Computed values

magnesium diiodide (MgI2), two-dimensional structure
functional: r²SCAN+rVV10
computed energy band gap: 4.3 eV

Cu2OSe [P-4m2, tetragonal]
functional: GGA-PBE
density of states within about 0.2 eV of the Fermi energy: 0.442 states/eV per atom
average vF: 4.627 10⁵ m/s
G_Hill: 9.79 GPa
polycrystalline Young's modulus (Hill): 28.37 GPa
single-crystal elastic constant C11: 114.9 GPa
single-crystal elastic constant C12: 57.20 GPa

otavite (cadmium(II) carbonate)
functional: GGA-PBEsol
computed energy band gap: 2.7 eV

WMoO6 [P4/mmm, tetragonal], P = 7.5 GPa
functional: GGA-PBE
lattice parameter along the a axis: 3.780 angstrom
lattice constant c: 7.560 angstrom
crystallographic density Dx: 5.776 g/cm^3
average nearest-neighbour interatomic distance: 1.888 angstrom
d_min(Mo–first shell): 1.885 angstrom
distance from Mo to its farthest first-shell neighbor: 1.890 angstrom

TaTiN2 [Imm2, orthorhombic]
functional: GGA-PBEsol
formation enthalpy: -1.5 eV per atom

Sr2NbPbO6 [P4/mmm, tetragonal]
functional: MACE-MPA-0 (machine-learned potential)
remark: without LO-TO splitting
ω_max(Γ): 620 1/cm

HfTi3O8 [C2/m, monoclinic]
functional: GGA-PBEsol
lattice parameter along the a axis: 9.269 angstrom
lattice parameter b: 6.028 angstrom
lattice constant c: 4.654 angstrom
crystallographic density Dx: 5.748 g/cm^3
average nearest-neighbour interatomic distance: 1.958 angstrom
β angle of the conventional unit cell: 90.38 degrees

ZrWO5 [I4mm, tetragonal]
functional: LDA
formation enthalpy: -2.8 eV per atom

MgMnO2 [P3m1, trigonal]
functional: WC
remark: not the ground state
largest on-site spin moment: 3.918 μB

InGa7Te8 [P3m1], on the lattice of InGa7Se8
functional: PBE+D3(BJ)
average nearest-neighbour interatomic distance: 2.506 angstrom
avg. NN distance at the Te site (3 neighbors): 2.606 angstrom

GeSiO4 [Cmmm, orthorhombic], uniaxial [100] strain of -1.2%
functional: SevenNet-l3i5 (machine-learned potential)
V/N: 9 A^3/atom

Mg6HgS7 [R-3m, rhombohedral]
functional: MACE-MPA-0 (machine-learned potential)
V/N: 18 A^3/atom